First-principles data

Ga₂NP (R3m, no. 160) was studied in PBE+D3(BJ), where its density of states within about 0.2 eV of the Fermi level equals 0.076 states/eV per atom.